First-principles data

Task: estimate the DFT (r2SCAN) result for Ca<sub>2</sub>Zn<sub>17</sub> (R-3m).
Answer: net magnetization 0.0 μ_B/atom